First-principles data

crystal & case & method & remark & ΔE$_{diss}$(0 K) [eV] \\
\hline
gas-phase dissociation (SiMe2O)3 → C6H17O3Si3 (SMILES [CH2][Si]1(C)O[Si](C)(C)O[Si](C)(C)O1) + H & parent molecule: hexamethylcyclotrisiloxane & r2SCAN-D4//ωB97X-D3(BJ) & not checked against measurements & 4.14 \\
splitting of a free GeI$_2$ molecule into neutral GeI and I fragments & - & CCSD(T)//ωB97X-D3(BJ) & not checked against measurements & 2.59 \\
splitting of a free SiHBr$_3$ molecule into neutral SiHBr$_2$ and Br fragments & - & PBE0-D3(BJ)//ωB97X-D3(BJ) & not checked against measurements & 3.80 \\
gas-phase dissociation IrCp(CO)(NMe3) → Ir(CO)(NMe3) + Cp & - & PBE0-D3(BJ)//ωB97X-D3(BJ) & not checked against measurements & 2.99 \\
the gas-phase dissociation As(SH) → As + SH & - & PBE0-D3(BJ)//ωB97X-D3(BJ) & not checked against measurements & 2.59 \\
the gas-phase dissociation CoOCl2 → CoCl2 + O & - & ωB97M-V//ωB97X-D3(BJ) & not checked against measurements; unsure, as CCSD(T) disagrees & 1.29 \\
the gas-phase dissociation YMeCl2 → YMeCl + Cl & - & PBE0-D3(BJ)//ωB97X-D3(BJ) & not checked against measurements & 5.25 \\
gas-phase dissociation Zr(iPr)Cl3 → Zr(iPr)Cl2 + Cl & - & ωB97M-V//ωB97X-D3(BJ) & not checked against measurements & 5.03 \\
splitting of a free HfI$_3$ molecule into neutral HfI$_2$ and I fragments & - & PBE0-D3(BJ)//ωB97X-D3(BJ) & not checked against measurements; includes a large, rough spin-orbit shift & 3.78 \\
the gas-phase dissociation PhPO3H2 → C6H6O3P (SMILES [O]P(=O)(O)c1ccccc1) + H & parent molecule: phenylphosphonic acid & B2GP-PLYP-D3(BJ)//ωB97X-D3(BJ) & not checked against measurements & 4.79 \\
splitting of a free NFBr molecule into neutral NF and Br fragments & - & PBE0-D3(BJ)//ωB97X-D3(BJ) & not checked against measurements & 1.54 \\
gas-phase dissociation MoOCl(OtBu) → MoOCl + OtBu & - & PBE0-D3(BJ)//ωB97X-D3(BJ) & not checked against measurements & 4.14 \\
splitting of a free ReO$_3$F molecule into neutral ReO$_3$ and F fragments & - & r2SCAN-D4//ωB97X-D3(BJ) & not checked against measurements & 5.65 \\
gas-phase dissociation CH3C≡CH → CH3CC + H & parent molecule: propyne & B2GP-PLYP-D3(BJ)//ωB97X-D3(BJ) & not checked against measurements & 5.74 \\
SiFI2 + Br channel of gas-phase SiFBrI2 dissociation & - & r2SCAN-D4//ωB97X-D3(BJ) & not checked against measurements & 3.70 \\
splitting of a free CFClI molecule into neutral CFI and Cl fragments & - & CCSD(T)//ωB97X-D3(BJ) & not checked against measurements & 2.62 \\